Simulation summary

Formula & Space group & System & Functional & Surface energy per unit area [J m⁻²] \\
\hline
PdNiGe2 & P21/m & (010) surface, 3.6 Å film & DFT (PBE) & 0.97 \\
GaNbO4 & I-4m2 & (100) surface, 7.6 Å film & SevenNet-0 (machine-learned potential) & 0.45 \\